r²SCAN gives Ga on P's site at the P core of the 30° Shockley partial in BP (space group F-43m) (Burgers vector 1/6⟨112⟩, line along ⟨110⟩, glide plane (111), core structure: glide set, with its core atoms paired along the line, one defect per 12.8 Å of line) a nearest-neighbor distance of Ga at the dislocation core, charge state -2 of 2.02 Å, a Löwdin atomic charge of Ga at the dislocation core (defect charge state -2) of 0.22 e, a distance of the lowest-energy site from the dislocation core centre, charge state -2 of 0.9 Å and a Voronoi excess volume, before segregation, of its most favourable core site at charge -2 of 9.4 %.
r²SCAN gives substitutional Ga on the Si site at a perfect screw dislocation in Si (space group Fd-3m, #227) (Burgers vector 1/2⟨110⟩, line along ⟨110⟩, core structure: glide set, reconstructed with a double period, one defect per 15.4 Å of line) a shortest interatomic distance from Ga in the bulk crystal (charge state -1) of 2.38 Å and a Löwdin charge of Ga in the bulk, charge state -1 of -0.26 e.